{"formula": "amorphous InGaZnO4 of low density (5.24 g/cm³)", "case": "Zn atom (bonded to 5 O; 3.36 Å from the defect) at interstitial H (charge -1; as a hydroxyl; nearest metals Zn at 2.5 Å, In at 2.7 Å, In at 2.7 Å, Zn at 3.1 Å and In at 3.3 Å)", "xc": "r2SCAN", "remark": "such values missed their lab check; a learned potential made the glass; it may ionize in a larger cell; metals trap two of the electrons, and in HSE06 such forms are almost never as stable as charge +1; includes a lasting rearrangement of the glass", "quadrupole coupling C_Q of ⁶⁷Zn [MHz]": -15.3, "field-gradient asymmetry η": 0.29}
{"formula": "amorphous In-Ga-Zn-O (In:Ga:Zn = 1:1:2)", "case": "Zn atom (bonded to 5 O; 3.86 Å from the defect) at interstitial H (charge -1; as a hydroxyl; nearest metals Zn at 2.3 Å, Zn at 2.5 Å, Zn at 2.6 Å, In at 2.9 Å and Zn at 2.9 Å)", "xc": "LAK on r2SCAN geometries", "remark": "such values missed their lab check; a learned potential made the glass; it may ionize in a larger cell; metals trap two of the electrons, and in HSE06 such forms are almost never as stable as charge +1; includes a lasting rearrangement of the glass", "quadrupole coupling C_Q of ⁶⁷Zn [MHz]": 27.6}
{"formula": "amorphous In-Ga-Zn-O (In:Ga:Zn = 1:1:4)", "case": "Zn atom (bonded to 4 O; to 5 O without the defect; 2.57 Å from the defect) at an O vacancy (charge 0; the missing O was bonded to 1 In, 1 Ga and 2 Zn; nearest metals Ga at 1.6 Å, Zn at 1.7 Å, In at 2.4 Å, Zn at 2.6 Å and Zn at 3.3 Å)", "xc": "r2SCAN", "remark": "such values missed their lab check; a learned potential made the glass", "quadrupole coupling C_Q of ⁶⁷Zn [MHz]": -18.0, "field-gradient asymmetry η": 0.65}
{"formula": "a-InZnO (In:Zn = 1:5)", "case": "Zn atom (bonded to 4 O at 1.91 to 2.12 Å), no defects, quench #2", "xc": "HSE06 on r2SCAN geometries", "remark": "such values missed their lab check; a learned potential made the glass", "quadrupole coupling C_Q of ⁶⁷Zn [MHz]": 27.0}